## SiO<sub>2</sub> on Si<sub>0.5</sub>Ge<sub>0.5</sub>(001) pseudomorphic to Si, Si dangling bond (backed by two Si and one Ge, a centre of the Pb family) near the interface, 0.9 Å into the Si0.5Ge0.5 from interface 1, total charge +1, reaction: Si-H → bare Si + H in a nearby bond
hybrid DFT (HSE06) results
remark: one path at one site in one model; the products have a lower arrangement; this method missed its lab check
ΔE<sub>FS</sub> vs. neutral passivated site and a hole at the Si<sub>0.5</sub>Ge<sub>0.5</sub> valence band maximum: 2.25 eV